{"compound": "niobium", "space_group": "Im-3m", "system": "isolated 1.16 nm thick (100) slab, 7 ML, T = 300 K, I ∥ [001]", "method": "PBEsol on rescaled r2SCAN geometries", "remark": "not checked against measurements", "ballistic conductance per width (Fermi level shifted by -0.2 eV) [G₀/nm]": 19.0, "ballistic conductance per width (Fermi level shifted by -0.1 eV) [G₀/nm]": 19.6, "ballistic conductance per width (Fermi level shifted by +0.1 eV) [G₀/nm]": 15.6, "ballistic conductance per width (Fermi level shifted by +0.2 eV) [G₀/nm]": 16.0}
{"compound": "dimolybdenum nitride", "space_group": "I41/amd", "system": "isolated 0.64 nm thick (100) slab, 3 ML, T = 300 K, I ∥ [010]", "method": "PBEsol + non-self-consistent spin-orbit coupling on rescaled r2SCAN geometries", "remark": "not checked against measurements", "ballistic conductance per width (Fermi level shifted by -0.2 eV) [G₀/nm]": 5.08, "ballistic conductance per width (Fermi level shifted by -0.1 eV) [G₀/nm]": 5.36, "ballistic conductance per width (Fermi level shifted by +0.1 eV) [G₀/nm]": 3.89, "ballistic conductance per width (Fermi level shifted by +0.2 eV) [G₀/nm]": 5.57}